First-principles data

[ωB97M-V//r2SCAN+rVV10] Si2Cl6 adsorbed on Si(111), with one H on each top Si atom, coverage 0.87 per nm², intact (remark: not checked against measurements): adsorption energy (negative if bound) = -0.41 eV
[DFT (r2SCAN)] wurtzite aluminium nitride, Si incorporated on the N sublattice, μ_tot(q = +5) = 0 μB, μ_tot(q = +4) = 1 μB, q = +4 in a metastable atomic configuration (remark: the same atoms are lower as another defect; it has rearranged away from the named sites; one charge is never the lowest (negative U); an unsure charge correction; this method missed its lab check): transition level above valence band (+5/+4) = 1.35 eV, transition level below conduction band (+5/+4) = 3.55 eV
[DFT-PBEsol] monoclinic (P21/c) HfO2 with Sc on 6.25% of the cation sites and W on 3.12% of the cation sites, stress-free, one quasi-random Hf29Sc2WO64 cell (remark: not checked against measurements): theoretical band gap (counting any defect levels) = 2.40 eV
[DFT (r2SCAN)] Ti (space group P63/mmc), Fe on Ti's site at the I2 stacking fault on (0001) (remark: not checked against measurements; this method probably overstates the magnetism): segregation energy (on the site nearest the fault plane, negative if bound) = -0.204 eV